First-principles data

Q: What does HSE06 on r²SCAN geometries give for an O atom (bonded to 1 Ga and 2 Zn; 3.56 Å from the defect) at interstitial H (charge -1; as H on metal; nearest metals Zn at 1.7 Å, Ga at 1.7 Å, Ga at 2.7 Å, Zn at 2.8 Å and Zn at 3.1 Å) in a-Ga-Zn-O (cation ratio Ga:Zn = 1:2) (remark: such values missed their lab check; a learned potential made the glass; usually not the lowest form at this charge)?
A: The NQCC C_Q for ¹⁷O is 5.23 MHz.